Task: estimate the GW (G₀W₀@PBE) result for InAlYN$_{3}$ (#156).
Answer: calculated minimum direct band gap 2.779 eV